First-principles data

- TiSn3S8 [Pm], -0.8% biaxial strain in the (001) plane: PBE+D3(BJ) first-shell Sn bond distance (max.) 2.656 Å, strain along the (001) plane normal 0.697 %
- intermetallic CuSn4 [Ccce, no. 68]: PBE first-shell Sn bond distance (max.) 3.335 Å